First-principles data

Calculations on Sn$_{2}$Mo$_{6}$O (space group Fm$\bar{3}$m, No. 225) with PBEsol+U yield a density of states N(E) averaged over approximately E$_{F}$ ± 0.2 eV of 0.641 states/eV per atom.
With GGA-PBEsol, we obtain for RuMoVTa (space group P4mm, No. 99) ((100) in-plane biaxial strain of +1%) a density of states N(E) averaged over approximately E$_{F}$ ± 0.2 eV of 0.477 states/eV per atom, a mean Fermi velocity ⟨v$_{F}$⟩ of 3.650 10⁵ m/s, an E(ε) − E(0) of 4.561 meV atom⁻¹ and a ⟨σ$_{∥}$⟩ (tension positive) of 4.877 GPa.
With HSEsol, we obtain for In$_{2}$ZnAg (space group Amm2, No. 38) (remark: doubtful: the k-mesh, or the interpolation on it, may be too coarse) a density of states N(E) averaged over approximately E$_{F}$ ± 0.2 eV of 0.298 states/eV per atom and a mean Fermi velocity ⟨v$_{F}$⟩ of 12.36 10⁵ m/s.
With HSE, we obtain for Hf$_{3}$Si$_{2}$ (space group P4/mbm, No. 127) (+1% biaxial strain parallel to (001), zero out-of-plane strain) a density of states N(E) averaged over approximately E$_{F}$ ± 0.2 eV of 0.489 states/eV per atom, an E(ε) − E(0) of 4.303 meV atom⁻¹ and a ⟨σ$_{∥}$⟩ (tension positive) of 3.695 GPa.